Calculated properties

Formula  Space group  System  Theory  Energy relative to the P2/m ordering with 100% unlike pairs [meV per atom]
monoclinic Pt₃Pd₃Ge₈  No. 10  P2/m order with 0% unlike pairs  PET-OMat-S (machine-learned potential)  3.960